When wurtzite aluminum nitride [P6₃mc, no. 186] (+1% equibiaxial strain in (0001), other strain components zero) is calculated with GW (G0W0@PBE), the calculated min. direct gap is 5.522 eV. In experiments on unstrained AlN (2H, P63mc), the band gap is 6.2 eV (direct).

We ran PET-OMAD-S (machine-learned potential) on intermetallic PdBe [Pm-3m, no. 221] (at the lattice parameters of PdCu) and found that its longitudinal acoustic velocity (polycrystalline average) is 4.124 km s⁻¹, its transverse sound velocity v_t of the polycrystalline aggregate is 2.078 km s⁻¹ and its elastic-constant Debye temperature T_D is 295.1 K.